DFT results

Compound & Space group & Case & Theory & Remark & Anisotropic ¹⁸³W hyperfine coupling constant b (A∥ = a + 2b) [MHz] \\
\hline
IGZO & P2/m & substitutional tungsten impurity at the indium site neighboring a missing indium atom (WIn–VIn), Ga and Zn ordered in rows, charge +1, spin 1/2, on the In site with 6 O at a mean 2.19 Å and the In site with 6 O at a mean 2.19 Å, about C1 symmetry, nucleus: W with 6 O at 1.80 to 2.17 Å, part of the defect, 5.23 Å from the atom with the most spin & r2SCAN on HSE06 geometries & transition-metal guests' couplings missed their lab check; the isotropic part lacks core polarization; in a test radical the isotropic part was over 25% off the all-electron value & 0.02 \\
monoclinic HfO2 & P21/c & W on Hf's site, charge -1, spin 3/2, about C1 symmetry, nucleus: W with 7 O at 2.03 to 2.72 Å, part of the defect and with the most spin & PBEsol on HSE06 geometries & transition-metal guests' couplings missed their lab check; the orbital term is left out, and may be large; the isotropic part lacks core polarization & 2.11 \\
4H-silicon carbide & - & substitutional tungsten impurity at the silicon site (WSi), 4H polytype, charge 0, spin 1, on the quasi-cubic site of Si, about C3v symmetry, nucleus: W with 4 C at 2.02 to 2.07 Å, part of the defect and with the most spin & DD-PBE0 on HSE06 geometries & transition-metal guests' couplings missed their lab check; the orbital term is left out, and may be large; the isotropic part lacks core polarization & 4.46 \\
diamond cubic silicon & - & tungsten at an interstitial site (W$_{\mathrm{i}}$), charge +1, spin 1/2, about C3v symmetry, nucleus: W with 10 Si at 2.43 to 2.79 Å, part of the defect and with the most spin & DD-PBE0 on HSE06 geometries & transition-metal guests' couplings missed their lab check; sensitive to the k-mesh; rough, as it's sensitive to the k-mesh; the orbital term is left out, and may be large; the isotropic part lacks core polarization & 7.49 \\
beta-gallium oxide & C2/m & substitutional tungsten impurity at the gallium site (WGa), charge +2, spin 1/2, on the Ga site with 6 O at a mean 2.00 Å, about Cs symmetry, nucleus: W with 6 O at 1.91 to 2.07 Å, part of the defect and with the most spin & PBEsol on HSE06 geometries & transition-metal guests' couplings missed their lab check; the orbital term is left out, and may be large; the isotropic part lacks core polarization & -33.9 \\